Calculated properties

M-phase (P21/c) HfO₂ (110) film with 8 layers of metal ions and vacuum on both sides, bare slab subjected to a biaxial strain of -1.5% by r2SCAN+rVV10 (remark: not checked against measurements) → mean cation Bader charge in cation layer 1 (counted from the surface, mean of both faces) 2.57 e, mean cation Bader charge in cation layer 2 (counted from the surface, mean of both faces) 2.63 e, mean cation Bader charge in cation layer 3 (counted from the surface, mean of both faces) 2.64 e, mean cation Bader charge in cation layer 4 (counted from the surface, mean of both faces) 2.64 e
isolated slab with 6 metal-atom layers built from bulk ferroelectric Pca21 ZrO₂ in the (100) orientation, clean (1×2) slab, [001] polar axis by r2SCAN+rVV10 (remark: not checked against measurements) → mean cation Bader charge in cation layer 1 (counted from the surface, mean of both faces) 2.60 e, mean cation Bader charge in cation layer 2 (counted from the surface, mean of both faces) 2.67 e, mean cation Bader charge in cation layer 3 (counted from the surface, mean of both faces) 2.68 e